## a-ZrO$_2$ between two TiN(001) contacts (5.2 extra O/nm²), model's 38 N atoms bonded to six Ti in the electrode in a stack
PBEsol on r2SCAN geometries results
remark: atoms' shifts narrowly missed their lab check; one small model of the interface
mean initial-state N 1s binding energy shift relative to the electrode-interior average: -0.14 eV
N 1s ΔBE (initial state, min) vs. the electrode-interior average: -0.34 eV
max. initial-state N 1s BE shift vs. the mean BE inside the electrode: 0.06 eV

## GaN (wurtzite), Nd content 16.7% of cation sites, fully relaxed, single Ga$_{40}$Nd$_8$N$_{48}$ SQS, single domain
LDA results
remark: the same calculation in r2SCAN+rVV10 missed its lab check
piezoelectric modulus d$_{33}$: 6.3 pm/V
piezoelectric modulus d$_{31}$: -3.2 pm/V
piezoelectric modulus d$_{15}$: -6.1 pm/V
substrate-clamped piezoelectric response d33,f along c: 3.87 pm/V

## Ni(CH2CHCH2)Cp adsorbed on Al/Ni-terminated NiAl(110) precovered with 0.6 Ni(Cp) per nm², 1.64 nm² surface supercell
RPBE//rev-vdW-DF2 results
remark: the same calculation in rev-vdW-DF2 missed its lab check on clean surfaces
formation energy (against Ni(CH2CHCH2)Cp(g)): 0.30 eV

## B substituting for Si at the tetragonal MoSi$_2$(110)/Ti-terminated TiN(111) coincidence interface, substitutional solute on the Si sublattice at 0.6 Å from the interfacial plane, 0.71 nm² per solute, 4:9 supercell matching, rotation 0.1°, in-plane strain in TiN of 0.9% and 0.6%
r²SCAN results
remark: not checked against measurements; an idealized interface, with no sites tried inside the TiN
segregation energy E$_{seg}$ (zero: solute substituting in bulk MoSi$_2$, negative: bound): -0.47 eV

## cubic ruthenium monosilicide [Pm$\bar{3}$m, no. 221], antisite mixing between the sublattices, chemical long-range order 0.91 on a scale from 0 for random to 1 for ordered
PBEsol results
theoretical density: 8.55 g/cm3
(V − V$_{perfect}$)/V$_{perfect}$ at equal number of lattice sites (uncertainty ≥ 0.5 pp): 1.3 %

## InGaZnO$_4$ with an amorphous structure, O atom (neighbours Zn at 1.90 Å (which has 4 O), Zn at 2.01 Å (4 O), In at 2.09 Å (5 O), In at 2.12 Å (6 O); 3.67 Å from the defect) at an O vacancy holding one H (charge +1; as H on metal; the missing O was bonded to 2 Ga and 2 Zn; nearest metals Zn at 1.7 Å, Ga at 1.7 Å, Ga at 2.3 Å, Zn at 2.6 Å and Zn at 3.6 Å)
HSE06 on r2SCAN geometries results
remark: such values missed their lab check; a learned potential made the glass
¹⁷O quadrupolar coupling constant C_Q: 1.20 MHz
η$_Q$: 0.84

## epitaxial Ag strained to the in-plane lattice of Pd(100)
r2SCAN+rVV10 results
remark: this method missed its lab check on wetting; the slab's magnetism may be an artefact
energy cost per atom of growing monolayer 3 from strain-free bulk metal: 0.03 eV

## hydroxylated α-Al2O3(0001), with 15.3 bridging OH per nm², reaction O-H* + (O)2AlMe* → (O)3Al* + CH4 (later ligand exchange; following O-H* + AlMe3 → O-AlMe2* + CH4 and then O-H* + O-AlMe2* → (O)2AlMe* + CH4; the grafted Al is bonded to one Al, two O and one OH of the surface), 1.37 nm² cell
ωB97M-V//r2SCAN+rVV10 results
remark: r2SCAN+rVV10 missed its lab check on barriers
E$_{act}$: 2.21 eV

## a free-standing (100) film of 6 cation layers cut from cubic (Fm-3m) ZrO2, bare, held to its symmetry
one-shot HSE06 on r2SCAN+rVV10 orbitals and geometries results
remark: not checked against measurements; keeps its phase only while its symmetry is held; the k-mesh can miss a band edge
χ (bulk CBM, two-surface average): 3.53 eV

## gas-phase reaction SiMe4 + H2S → SiMe3(SH) + CH4
ωB97M-V//PBE0-D3(BJ) results
remark: not checked against measurements; the barrier from the reactants' complex may be much higher
ΔH‡ (298 K), one step, relative to separated reactants: 216.6 kJ/mol
Gibbs free energy of activation at 298 K and 1 bar (one step, relative to separated reactants): 257 kJ/mol
Gibbs free energy of activation at 500 K and 1 bar (one step, relative to separated reactants): 286 kJ/mol
Gibbs free energy of activation at 700 K and 1 bar (one step, relative to separated reactants): 313 kJ/mol

## Al SIA diffusion along the Σ3(111)[1$\bar{1}$0] STGB of CsCl-type RhAl
RPBE results
remark: not checked against measurements
point-defect segregation energy from bulk RhAl (negative if exothermic): -6.14 eV

## decomposition of surface-bound CH$_2$F$_2$ to surface-bound CHF$_2$ and hydrogen adatom on Ir(211)
harmonic transition-state theory on optB88-vdW//rev-vdW-DF2 results
remark: the same calculation in rev-vdW-DF2 missed its lab check on barriers
log10(k$_1$/s⁻¹), forward step, T = 200 °C: 8.0
log10(k$_1$/s⁻¹), forward step, T = 300 °C: 8.7
log10(k$_1$/s⁻¹), forward step, T = 400 °C: 9.1
log10 of the backward rate constant in site⁻¹ s⁻¹ at 300 °C and unit coverages: 1.9
log10 of the reactive uptake coefficient per gas-surface collision at T = 300 °C: -3.5

## CH$_3$N(CH$_2$)CH$_2$O* + O* → CH$_3$N(CH$_2$)CHO* + OH* step on the (111) surface of Cu
optB88-vdW//rev-vdW-DF2 results
remark: the same calculation in rev-vdW-DF2 missed its lab check
activation energy E$_a$ (reference: reactants adsorbed separately): 0.51 eV

## second transition state in the aqueous oxidation of the Si-H bond of SiHF2-H by peracetic acid, 3 further explicit waters, etchant at 1 mol/L, multistep oxidation; at this point: H-O forms, Si-H breaks, O-O breaks and H transfer
ωB97M-V/SMD//B3LYP-D4 results
Wiberg bond order (WBO) of the silicon–hydrogen bond to the leaving group: 0.56
IAO net charge q(Si) of the central atom: 1.54 e
leaving H atom charge (IAO): -0.18 e

## the gas-phase ligand exchange AlCl3 + BH3 → AlHCl2 + BH2Cl
ωB97M-V//ωB97X-D3(BJ) results
remark: not checked against measurements
enthalpy change of the reaction at 298 K: 45.5 kJ/mol
Gibbs free energy of the products relative to the reactants at 100 °C and 1 bar: 37.4 kJ/mol
Gibbs free energy of the products relative to the reactants at 200 °C and 1 bar: 35.3 kJ/mol
Gibbs free energy of the products relative to the reactants at 300 °C and 1 bar: 33.1 kJ/mol
Gibbs free energy of the products relative to the reactants at 400 °C and 1 bar: 31.0 kJ/mol

## cubic platinum dialuminide [Fm$\bar{3}$m, no. 225], off-center substitutional O at the Al site
PBEsol results
remark: not checked against measurements; a host atom left its site as it relaxed
formation energy relative to the most stable O site in the extreme Pt-rich limit, where a native defect has zero formation energy: 2.19 eV
formation energy relative to the most stable O site in the extreme Al-rich limit, where a native defect has zero formation energy: 3.98 eV
defect formation energy relative to the lowest-energy O site, with chemical potentials halfway between their extremes: 3.08 eV

## B–O bond scission via acidic hydrolysis with H$_3$O⁺(aq) in the B(OH)$_2$–OSi(OH)$_3$ cluster model of borosilicate glass, 1 further explicit water, etchant at 1 mol/L, associative path
PBE0-D3(BJ)/SMD//B3LYP-D4 results
remark: this method missed its lab check; with so few waters the separated reactants lie too high, so the etchant seems too reactive
ΔG(separated reactants → reactant complex) at 25 °C: 13.4 kJ/mol
G$_{rel}$ of the 1st TS (forming B–O bond, 25 °C, zero at separated reactants): 56.3 kJ/mol
G(first intermediate, adduct) − G(separated reactants) at 25 °C: 46.9 kJ/mol
ΔG of the second intermediate vs. separated reactants (adduct, 25 °C): 72.6 kJ/mol
Gibbs energy of the third activated complex (breaking of the B-O bond and transfer of H) minus that of the separated reactants at 25 °C: 72.7 kJ/mol
ΔG of the product complex vs. separated reactants (25 °C): 28.0 kJ/mol

## amorphous In-Ga-Zn oxide (In:Ga:Zn = 3:1:1), O atom (bonded to 4 In; 3.44 Å from the defect) at interstitial H (charge -1; as a hydroxyl; nearest metals In at 2.5 Å, In at 2.6 Å, In at 2.7 Å, Zn at 2.8 Å and In at 2.8 Å)
r²SCAN results
remark: such values missed their lab check; a learned potential made the glass; metals trap two of the electrons, and in HSE06 such forms are almost never as stable as charge +1; includes a lasting rearrangement of the glass
¹⁷O quadrupolar coupling constant C_Q: 3.30 MHz
η$_Q$: 0.09

## decomposition of surface-bound BF$_2$ to surface-bound BF and fluorine adatom on Mo(111)
harmonic transition-state theory on rev-vdW-DF2 results
remark: this method missed its lab check on barriers
log10(k$_1$/s⁻¹), forward step, T = 200 °C: 8.8
log10(k$_1$/s⁻¹), forward step, T = 300 °C: 9.5
log10(k$_1$/s⁻¹), forward step, T = 400 °C: 10.1
log10 of the backward rate constant in site⁻¹ s⁻¹ at 300 °C and unit coverages: 4.7

## antiparallel bilayer of CdI2-type CaCl2 on InSe midway between AbbA BaC and AbbA CbA stacking, bottom-up stacking notation, uppercase anions, strained into a commensurate 1×1 cell
rev-vdW-DF2 results
remark: not checked against measurements; sensitive to the choice of valence shells
ΔE$_{stack}$ w.r.t. AbbA BaC: 17.57 meV per unit cell
interlayer separation measured between the facing planes of atoms: 3.191 Å

## vacancy-compensated Ni-doped ZrO$_2$ in the antipolar Pbca structure, 9.38% Ni on cation sites, 4.69% V_O on O sites, no applied stress, one SQS realization with cell contents Zr$_{29}$Ni$_3$O$_{61}$
r2SCAN+rVV10 results
effective number of nearest neighbors of Ni: 4.6
average bond length of Ni: 2.031 Å
effective number of nearest neighbors of Zr: 6.6
average bond length of Zr: 2.138 Å
effective number of nearest neighbors of O: 3.4
average bond length of O: 2.131 Å

## Ti_5 on bare β-Mo$_2$N-type tetragonal W$_2$N(001)
PBEsol results
remark: the surface is metastable, as it has a lower form; the same calculation in r2SCAN+rVV10 missed its lab check; reactions weren't searched for, so a lower one may exist
energy of the configuration with broken surface bonds relative to the lowest-energy intact one: -0.66 eV

## zinc blende Al0.67Sc0.33N with Ga on 33.3% of the cation sites, stress-free, one quasi-random Sc16Al16Ga16N48 cell
r²SCAN results
remark: the same calculation in HSE06 missed its lab check
theoretical bandgap energy (counting any defect levels): 3.4 eV

## gas-phase ion-pair formation e⁻ + BMe2(OEt) → BMe(OEt)⁺ + CH3⁻ + e⁻
r2SCAN-D4//ωB97X-D3(BJ) results
remark: not checked against measurements
0 K thermochemical limit for the reaction: 9.85 eV

## conversion of [TiF(OH)$_3$(H$_2$O)$_2$] to [TiF$_2$(OH)$_2$(H$_2$O)$_2$] in water with uptake of HF and release of H$_2$O
LC-ωPBE-D3(BJ)/SMD//B3LYP-D4 with no outer waters results
remark: not checked against measurements, and ωB97M-V/SMD's mean absolute error on binding constants is 8.1 log units
common logarithm of the reaction equilibrium constant at 25 °C: 10.9

## the gas-phase dissociative ionization e⁻ + GeEt2Cl2 → GeEtCl2 + C2H5⁺ + 2 e⁻
PBE0-D3(BJ)//ωB97X-D3(BJ) results
remark: not checked against measurements
0 K thermochemical limit for the reaction: 11.25 eV

## zinc-blende SiGe [F$\bar{4}$3m, no. 216], selenium-on-silicon substitution (Se$_{\mathrm{Si}}$), ordered-alloy cell, N↑ − N↓ equivalent to 1 μB with defect charge +1 and 0 μB with defect charge 0
r²SCAN results
remark: from an extrapolated curve; such barriers missed their lab check, and real ones can be far lower
classical e⁻ capture barrier (CCD curve crossing, q$_{initial}$ = +1): 0.89 eV

## W(110) (clean surface), bis(ethylbenzene)molybdenum adsorbed on a full inhibitor layer of acetylacetone (enol) (bound by Hacac → C5H7O2* + ½ H2; 2.7 per nm²), less one molecule per cell,, lateral cell area 1.48 nm², under 10 Pa of gas
transition-state theory on optB88-vdW//r2SCAN+rVV10 results
remark: not checked against measurements; with estimated vibrations
log10 of the equilibrium fractional coverage of the molecular (non-dissociated) precursor state at 250 °C, ignoring its reactions: -5.3

## Ta6Zn7 [R-3m], r2SCAN structure
r2SCAN + Boltzmann transport with a constant mean free path results
remark: not checked against measurements
three-axis average of the transverse orbital MR at a field-mean free path product of 100 T nm: 4.0 %
three-axis average of the transverse orbital MR at a field-mean free path product of 1000 T nm: 96 %
ordinary (orbital) longitudinal magnetoresistance averaged over three axes at a field–mean-free-path product of 100 T nm: 2.0 %
ordinary (orbital) longitudinal magnetoresistance averaged over three axes at a field–mean-free-path product of 1000 T nm: 31 %

## gaseous Si(CH2Ph)Cl3⁺, doublet, cation of: (benzyl)trichlorosilane
ωB97X-D3(BJ) results
distance between the central Si atom and a coordinating C atom: 1.923 Å
shortest central atom–ligand distance d(Si–Cl): 2.000 Å
maximum centre-to-ligand Si–Cl distance: 2.013 Å
minimum C-Si-Cl angle: 106 deg
largest C–Si–Cl bond angle: 108 deg
minimum Cl-Si-Cl angle: 111 deg

## O vacancy in the vicinity of the a-InGaZn$_4$O$_7$/a-HfO$_2$ interface, site in the amorphous InGaZn$_4$O$_7$ film, 0.9 Å off interface 2, bonds to 1 hafnium, 1 indium and 2 zinc
r²SCAN results
remark: one site in one model; the glass itself may hold the carrier; the same calculation in HSE06 missed its lab check
ε(+1/0) − E$_{VBM}$, a-InGaZn$_4$O$_7$: 0.88 eV

## chlorine-passivated (2×1) reconstruction of the silicon (001) surface, outside the reaction site, reaction Cl* + H* → HCl(g) (recombinative desorption) at the two atoms of one dimer (Si-Cl and Si-H), surface cell area 2.36 nm²
rev-vdW-DF2//r2SCAN+rVV10 results
remark: r2SCAN+rVV10 missed its lab check on barriers; the saddle may be that of another motion
E$_{act}$: 2.36 eV
reverse reaction barrier relative to the adsorbed product state: 0.15 eV
maximum uphill energy along the full pathway through desorption, from any state to any later one: 2.78 eV